First-principles data

With r²SCAN+rVV10, we obtain for Cs4Pb8Sn in I4mm a formation energy of -0.29 eV/atom.
With hybrid DFT (HSE06), we obtain for Ag₅H₂F₁₂ in P2₁/c, monoclinic a computed band gap of 2.45 eV.